First-principles data

1. Ba2Sr2Se3Te in Pmmm: DFT (r2SCAN) density ρ 4.713 g/cc, average nearest-neighbor distance 3.258 Å, lattice parameter along the a axis 4.669 Å, b-axis lattice constant 6.565 Å, c lattice constant 9.362 Å, mean nearest-neighbour (NN) distance of barium for a coordination number of 6 3.299 Å